Calculated properties

Compound & Space group & Case & Method & Remark & Result \\
\hline
Mo₅Ta & #12 & - & HSE06 & - & near-Fermi-level density of states (DOS, window half-width ≈ 0.4 eV) 0.417 states/eV per atom \\
Ti3NbAl2C2 & P3m1 & Zr substituting for Nb, 1 in 4 & r²SCAN & - & near-Fermi-level density of states (DOS, window half-width ≈ 0.4 eV) 0.374 states/eV per atom \\
Al₃Ga₃ScN₇ & #8 & S incorporated on the N sublattice (site 3 of 7), site fraction 1/21 & vdW-DF2 & doubtful: it includes the strain energy of another functional's geometry & ΔE_sub 2.23 eV \\
FeRbS₂O₈ & #147 & N incorporated on the O sublattice (4-fold site), site fraction 1/24 & r²SCAN & not the ground state; doubtful & calculated width of the largest electronic gap close to EF 1.187 eV \\
PtRuO₄ & #14 & (010)-oriented surface, 9.0 Å thick film & optB86b-vdW & - & near-Fermi-level density of states (DOS, window half-width ≈ 0.2 eV) 0.700 states/eV per atom \\
ordered Zr₀.₅Ti₁.₅CSe & #156 & neutral missing Ti atom (site 2 of 3), 32 atoms per supercell, pure elements as reference & r²SCAN & - & defect formation energy 4.24 eV \\
Al₂GaY & #123 & In incorporated on the Al sublattice, site fraction 1/16 & HSE06 & - & near-Fermi-level density of states (DOS, window half-width ≈ 0.4 eV) 0.298 states/eV per atom \\
Ti2MoPd & Fm-3m & (110) surface, 8.8 Å film & HSE06 & - & calculated E_gap 0.00 eV \\
Al₄SnO₇ & #31 & S incorporated on the O sublattice (site 4 of 4), site fraction 1/28 & HSE06 & - & ΔE_sub 3.99 eV \\
ordered WSSe₀.₅Te₀.₅ & #156 & - & rev-vdW-DF2 & - & calculated energy gap between occupied and unoccupied states 0.000 eV \\
CoCuLaP₂ & #119 & - & PBEsol & - & atomic volume 15.5 Å^3/atom \\
Co2FeSi & Fm-3m & Rh substituting for Fe, 1 in 8 & r²SCAN & doubtful & total spin moment ms of the cell 42.95 μB \\
RbCsHCl & #160 & - & PBEsol+D3(BJ) & without LO-TO splitting & top zone-centre optical mode 598 cm^-1 \\
In₂AgMnS₄ & #121 & - & HSE06 & - & total magnetic moment per atom 0.56 Bohr magnetons per atom \\
Cr₂La₂C₃ & #12 & Cu incorporated on the Cr sublattice, site fraction 1/8 & r2SCAN+rVV10 & - & near-Fermi-level density of states (DOS, window half-width ≈ 0.4 eV) 0.625 states/eV per atom \\
WRh3Al2 & P4/mmm & (101) surface, 11.0 Å film & r2SCAN+SOC & - & near-Fermi-level density of states (DOS, window half-width ≈ 0.2 eV) 0.436 states/eV per atom \\
PbCd3SSe3 & Pmm2 & neutral Se-on-Pb antisite, 32-atom cell & DD-r2SCANH & - & calculated width of the largest electronic gap close to EF 2.190 eV; calculated energy gap between occupied and unoccupied states 2.190 eV \\
ordered MgIn₀.₅Al₁.₅O₄ & #12 & Co incorporated on the Al sublattice (4-fold site), site fraction 1/6 & MS0 & doubtful: it includes the strain energy of another functional's geometry & ΔE_sub 5.65 eV \\
Mo₄C₃ & #160 & (112̄0)-oriented surface, 7.5 Å thick film & r²SCAN & - & mean NN distance 2.045 Å; slab thickness between the outermost nuclei 6.293 Å; smallest interatomic separation 1.961 Å \\
SnAuSb & #61 & (001)-oriented surface, 19.7 Å thick film & PBEsol & - & surface energy per unit area 0.63 J m-2 \\
Ca₄Sr₂Ba & #156 & neutral Sr-on-Ba antisite, 28 atoms per supercell, pure elements as reference & HSE06 & doubtful: it includes the strain energy of another functional's geometry & defect formation energy -0.09 eV \\
CuZr₄Sc & #123 & - & vdW-DF-cx & - & near-Fermi-level density of states (DOS, window half-width ≈ 0.2 eV) 1.213 states/eV per atom \\
NbTi2Te5Se & Cm & - & r2SCAN+SOC & - & near-Fermi-level density of states (DOS, window half-width ≈ 0.4 eV) 0.535 states/eV per atom \\
InSc₆N₇ & #139 & C incorporated on the N sublattice (site 3 of 4), 14.3% C substitution & LDA & doubtful & total spin moment ms of the cell 0.178 μB; maximum spin magnetic moment on a single atom 0.064 μB \\
Al₃Fe₅ & #229 & Ga incorporated on the Al sublattice, site fraction 1/12 & PBEsol+DMFT & - & largest local d moment surviving at long times in the paramagnet 2.133 μB; max. d-shell μ_inst 2.483 μB \\
Y₃LaN₄ & #221 & - & HSE06 & - & calculated E_gap 0.65 eV \\
SrCa2Pt & Pnma & neutral O interstitial, 32-atom cell & HSE06 & - & calculated energy gap between occupied and unoccupied states 0.000 eV \\
MoTa & #139 & Ti incorporated on the Ta sublattice (8-fold site), site fraction 1/16 & r²SCAN & - & lattice parameter a 4.533 Å; cell length c 12.96 Å; mean distance between the dopant and its 8 nearest neighbours 2.812 Å; lattice volume change on a per-atom basis -0.244 % \\
MnCu₄Si₂S₇ & #1 & - & WC & - & maximum spin magnetic moment on a single atom 4.085 μB \\
LaInO3 & P63/mmc & (10-10) surface, 13.2 Å film & PBEsol & - & ionisation energy 5.51 eV \\
SrPt2ZnIn & I-4m2 & neutral Pt-on-In antisite, 25-atom cell & HSE06 & - & near-Fermi-level density of states (DOS, window half-width ≈ 0.4 eV) 0.342 states/eV per atom \\
Al₂BiTiO₆ & #146 & neutral interstitial Li, supercell size: 40 atoms & r²SCAN & - & largest displacement of a host atom 0.272 Å \\